Computed values

Formula  Symmetry  System  Functional  Remark  Result
gas-phase reaction HfCpCl3 + Si(OH)2(OSiH3)2 → Hf(OSi(OH)(OSiH3)2)Cl3 + CpH  -  second reactant: a molecular model of a geminal silanol; surface modeled: silica  ωB97M-V//ωB97X-D3(BJ)  not checked against measurements; another of the model's groups binds in the highest saddle, which may lie too low; part of the path wasn't followed, so the barrier may be higher  298 K activation enthalpy for the singlet channel measured from the separated-reactant asymptote 38.7 kJ mol⁻¹
Si-substituted InGaZnO4 (R3m, 11.1% of the Zn sublattice, 1.4×10²¹ cm⁻³)  -  crystal with Ga and Zn in separate layers, periodic array of neutral dopants, at the undoped r2SCAN lattice, no spin-orbit coupling  TASK on r2SCAN geometries  the same calculation in HSE06 missed its lab check  electron optical mass parallel to c for the rigid-band host at equal carrier concentration 1.08 m_e; m*_opt ⊥ c (undoped host, rigid bands, same n) 0.531 m_e
SiO2 on (110) silicon  -  Si atom (bonded to 3 Si at 2.35 to 2.40 Å; 2.2 Å from the defect's centre; 4.6 Å into the Si from the interface) at a Si vacancy (charge -1; spin moment 1 μB; 4.8 Å into the Si from the interface) in a stack  HSE06 ΔSCF  atoms' shifts narrowly missed their lab check; one small model of the interface; the mean of any spin-split line; includes a move of the unpaired electrons, which photoemission may not show; the frozen core made Si's shifts 12% too large in test molecules  Si 2p core-level shift relative to the mean binding energy inside defect-free Si -0.92 eV
beta-Si3N4  P6_3/m  osmium dopant on a silicon site (Os_Si), net spin 1 μB at charge -5 and 0 μB at charge -6  r2SCAN  an unsure charge correction; such energies were too low in their lab check  vertical optical ionization energy, electron to the conduction band, initial charge state -6 0.82 eV; photon energy of vertical emission on hole capture at charge -6, if radiative 4.17 eV
pristine Ru(0001)  -  reaction [C5H6O2]H* + Ru(EtCp)2 → [C5H6O2]Ru(EtCp)* + EtCpH (Ru(EtCp)2 = bis(ethylcyclopentadienyl)ruthenium) at a full inhibitor layer of acetylacetone (enol) (bound by Hacac → C5H7O2* + ½ H2; 2.5 per nm²), less one molecule per cell,, 1.57 nm² cell  r2SCAN+rVV10  not checked against measurements  final-state energy with products adsorbed, relative to reactants at infinite separation 0.42 eV; overall energy change of reaction from isolated reactants to isolated products -0.09 eV
gas-phase ion-pair formation e⁻ + IrCp(CO)(OH2) → IrCp(CO)⁻ + H2O⁺ + e⁻  -  -  B2GP-PLYP-D3(BJ)//ωB97X-D3(BJ)  not checked against measurements  thermochemical threshold at 0 K 11.65 eV
La,F-codoped t-HfO2 (P42/nmc) with 6.25% La on the cation sublattice and 3.12% F on the anion sublattice  -  stress-free, one quasi-random Hf30La2O62F2 cell  r2SCAN+rVV10  not checked against measurements  shortest lattice parameter of the pseudocubic cell 5.090 Å; intermediate pseudocubic lattice parameter 5.106 Å; longest cell edge in the pseudocubic setting 5.207 Å
the reaction CH2CH(O)CHCH* → CH2CHO* + C2H2* on Mo(110)  -  -  RPBE//rev-vdW-DF2  not checked against measurements  energy change of the surface reaction, each species adsorbed on its own -1.17 eV